Simulation summary

Formula  System  Method  Remark  ²⁹Si Fermi contact term [MHz]  Anisotropic ²⁹Si hyperfine constant b (A∥ = a + 2b) [MHz]
β-silicon nitride  interstitial Ti (Ti(i)), charge 0, spin 1, about Ci symmetry, nucleus: Si with 4 N at 1.72 to 1.76 Å, 2.8 Å from the atom with the most spin, mean of 2 alike  PBEsol on HSE06 geometries  this charge is never the stable one; the isotropic part lacks core polarization  1.97  -1.23